First-principles data

non-spin-polarized r²SCAN+rVV10//rev-vdW-DF2 in VASP gives the reaction NH* + O* → OH* + N* on tetragonal MoSi2(110) (remark: the same calculation in rev-vdW-DF2 missed its lab check; these minima needn't be the lowest) an ETS − E_min, with min the local minimum just before the transition state of 0.962 eV and an activation energy for the back reaction from the local minimum just after the saddle point of 0.783 eV. non-spin-polarized r²SCAN+rVV10//rev-vdW-DF2 in VASP gives SiH2F* → SiH2* + F* on NiSi(010) (remark: the same calculation in rev-vdW-DF2 missed its lab check; these minima needn't be the lowest) an ETS − E_min, with min the local minimum just before the transition state of 0.078 eV and an activation energy for the back reaction from the local minimum just after the saddle point of 0.809 eV. non-spin-polarized r²SCAN+rVV10//rev-vdW-DF2 in VASP gives SiHSi(a) → SiH(a) + Si(a) on the Rh(100) facet (remark: the same calculation in rev-vdW-DF2 missed its lab check; these minima needn't be the lowest) an ETS − E_min, with min the local minimum just before the transition state of 1.149 eV and an activation energy for the back reaction from the local minimum just after the saddle point of 1.284 eV.